| Compound | Symmetry | Case | Method | Remark | Result |
|---|---|---|---|---|---|
| Mg₄Zn₄S₅Te₃ | P3m1, No. 156 | neutral Zn-on-Te antisite (site 2 of 3), supercell of 64 atoms | DFT-PBEsol | - | calculated energy of the lowest unoccupied state relative to the highest occupied state 0.074 eV |
| Sr3GeN3 | R-3 | - | DFT-HSE06 | - | calculated energy of the lowest unoccupied state relative to the highest occupied state 0.871 eV |
| Li₂BaTiO₄ | I4̄2m, No. 121 | neutral Ti-site vacancy, supercell of 32 atoms | DD-r²SCANH | - | calculated energy of the lowest unoccupied state relative to the highest occupied state 4.170 eV; total spin moment ms of the cell 4 μ_B; highest spin magnetic moment among all atomic sites 0.801 μ_B |
| Sc₄InGa₂N₇ | I4mm, No. 107 | - | DFT-PBEsol | - | calculated energy of the lowest unoccupied state relative to the highest occupied state 0.152 eV; calculated width of the largest electronic gap close to EF 0.256 eV |
| Ag₃PSe₄ | P4̄3n, No. 218 | - | DFT-PBEsol | - | calculated energy of the lowest unoccupied state relative to the highest occupied state 0.000 eV |
| Ba₃NiO₄ | R3̄c, No. 167 | W replacing Ni, site fraction 1/4 | DFT-HSE06 | - | calculated energy of the lowest unoccupied state relative to the highest occupied state 0.738 eV; total spin moment ms of the cell 6 μ_B; highest spin magnetic moment among all atomic sites 1.480 μ_B |
| TiO₂-II | Pbcn, No. 60 | Co replacing Ti, x_Co = 6.25% | optPBE-vdW | - | calculated energy of the lowest unoccupied state relative to the highest occupied state 0.268 eV |
| stannite-type Cu₂CdSnSe₄ | - | Cr replacing Cu, site fraction 1/10 | r²SCAN+rVV10 | doubtful: the moment doesn't fit the electron count, so bands are partly filled on this k-mesh | calculated energy of the lowest unoccupied state relative to the highest occupied state 0.000 eV |
| Bi₂SbGaTe₆ | - | S replacing Te (site 5 of 6) in a sheet, site fraction 1/12 | DFT-r2SCAN | - | calculated energy of the lowest unoccupied state relative to the highest occupied state 0.643 eV |
| Mg₆Cd₁₅Sb₂Te₁₉ | Cm, No. 8 | two dopants in close proximity | r²SCANh | - | calculated energy of the lowest unoccupied state relative to the highest occupied state 1.404 eV |
| Ga₆AlN₃P₄ | R3m, No. 160 | neutral N-site vacancy (site 2 of 3), supercell of 56 atoms | DFT-r2SCAN | - | calculated energy of the lowest unoccupied state relative to the highest occupied state 0.000 eV |
| In₄NP₃ | Amm2, No. 38 | Ru replacing In (next to 4 P), site fraction 1/16 | DFT-r2SCAN | - | calculated energy of the lowest unoccupied state relative to the highest occupied state 0.000 eV |
| SnI₂O₆F₂ | P2₁, No. 4 | neutral I-site vacancy (site 2 of 2), supercell of 44 atoms | HSE06+SOC | - | calculated energy of the lowest unoccupied state relative to the highest occupied state 3.221 eV; total spin moment ms of the cell 1 μ_B; highest spin magnetic moment among all atomic sites 0.396 μ_B; maximum absolute local orbital moment 0.001 μ_B |
| HfPtSi | Pnma, No. 62 | - | DFT-HSE06 | - | calculated energy of the lowest unoccupied state relative to the highest occupied state 0.000 eV |
| Cu₂HgSiS₄ | Pmn2₁, No. 31 | vanadium replacing Si, site fraction 1/4 | DFT-PBEsol | - | calculated energy of the lowest unoccupied state relative to the highest occupied state 0.098 eV |
| GaAl₆P₂As₅ | Imm2, No. 44 | neutral Al-site vacancy (site 1 of 6), supercell of 28 atoms | DFT-HSE06 | - | calculated energy of the lowest unoccupied state relative to the highest occupied state 0.000 eV |